Simulation summary

Al(CH$_{3}$CH(CH$_{2}$)CH$_{3}$)Br* → AlBr* + CH$_{3}$CH(CH$_{2}$)CH$_{3}$* on the Al-terminated Al$_{3}$Ti(110) surface | rev-vdW-DF2 (remark: this method puts whole depositions too far uphill) | Δ$_{r}$E for separately adsorbed species 0.50 eV